Calculations on ordered Zr0.8Hf0.2O2 (Immm, orthorhombic) with r²SCAN yield a calculated smallest direct gap of 4.028 eV. Calculations on GeZnSSe (P-6m2) with HSE06@PBE yield a calculated smallest direct gap of 1.241 eV. Calculations on In4Ga3AlN8 (Pm) (+4.5% shear strain between [001] and [010]) with LDA yield a calculated smallest direct gap of 0.340 eV. Calculations on zinc-blende GaN (F-43m) with HSE06 yield a calculated smallest direct gap of 2.577 eV. Measurements on it find a band gap of 3.3 eV (zincblende, direct). Calculations on B4 MgSe ((11-20) plane strained biaxially by +4.5%) with r²SCAN yield a calculated smallest direct gap of 2.838 eV. Measurements on unstrained MgSe (zinc blende, F-43m) find a band gap of 4.05 eV (300 K). With HSE06, we obtain for ordered MoS0.5Se1.5 (Pmn21, orthorhombic) ((001) plane strained biaxially by -2.4%) a calculated smallest direct gap of 1.608 eV. With r2SCAN+rVV10, we obtain for In3AlSb3As (R3m, rhombohedral) a calculated smallest direct gap of 0.211 eV. With PW91, we obtain for a two-dimensional structure of ordered InSe0.5S0.5 (in-plane εxx = εyy = +1%) a calculated smallest direct gap of 1.471 eV. Calculations on Pb2ZrSnO6 (P4/mmm, tetragonal) (P = 4 GPa) with r²SCAN yield a calculated smallest direct gap of 2.967 eV. With HSE06@PBE, we obtain for InB3N3As (Pmm2) a calculated smallest direct gap of 1.650 eV. With PBE0, we obtain for ordered Sn0.125Si0.875 (Amm2, orthorhombic) a calculated smallest direct gap of 1.682 eV. Calculations on SnMgS2 (I4mm) with HSE06@PBE yield a calculated smallest direct gap of 1.847 eV.